First-principles data

α-cristobalite SiO2(101) with 4.9 single silanols per nm², band of the symmetric C-H stretch of CH3 bonded to Si (3 modes per cell) at the reacting site before the step O-SiMe3* + SiH2(NEt2)2 → O-SiH2(NEt2)* + SiMe3(NEt2) (earlier: SiMe3(NMe2) binds at O-H and loses NMe2 as HNMe2), 1.6 nm² cell by rev-vdW-DF2 (remark: such values missed their lab check in r2SCAN+rVV10) → intensity-weighted harmonic frequency ΣI_iω_i/ΣI_i 2931 cm⁻¹